DFT-r2SCAN predicts that amorphous W39Si23N38 (remark: not checked against measurements; a learned potential made the glass) has a density of 10.99 g/cm³ and a rough bulk modulus of 190 GPa. DFT-PBEsol gives randomly placed Cu atoms on Ir sites in Ir [Fm-3m] (5.8 per 100 lattice sites) a density of 22.0 g/cm^3 and a volumetric strain with respect to the ideal crystal with an equal number of sites (error bar of at least 0.5 percentage points) of -0.8 %. rev-vdW-DF2 predicts that solid Fe(tBu-dad)2 (molecular crystal, space group Pnma, 4 formula units per primitive cell) has a density of 1.189 g/cm^3, a smallest of the lattice parameters a, b and c of 9.122 Å, a second-smallest lattice parameter, median(a, b, c) of 13.420 Å and a largest of the lattice parameters a, b and c of 17.905 Å. r2SCAN+rVV10 predicts that tetragonal (P42/nmc) HfO2 with Al on 3.12% of the cation sites, Y on 3.12% of the cation sites and compensating vacancies on 1.56% of the O sites (stress-free, one quasi-random Hf30AlYO63 cell) (remark: the tetragonal cell is distorted, and is tetragonal only on average) has a density of 10.106 g/cm^3 and an effective polar optical phonon frequency of 239 1/cm.